Computed values

## triclinic NaLiMnS$_2$ (space group P1, no. 1)
GW (G0W0 from HSE06) results
calculated largest gap near E$_F$: 4.156 eV
calculated energy gap between occupied and unoccupied states: 4.156 eV